CaCl<sub>6</sub>Pd (No. 163)
functional: r²SCAN+rVV10
energy of exfoliation: 11.2 meV/Å^2
energy per atom required to isolate a layer from the bulk: 51 meV atom⁻¹
E<sub>exf</sub> (lower-energy stacking): 11.5 meV/Å^2
monolayer E<sub>vac</sub> − E<sub>VBM</sub>: 8.21 eV

HS<sub>2</sub>Ta (No. 160)
functional: r²SCAN+rVV10
energy of exfoliation: 20.7 meV/Å^2
energy per atom required to isolate a layer from the bulk: 50 meV atom⁻¹
monolayer E<sub>vac</sub> − E<sub>VBM</sub>: 6.94 eV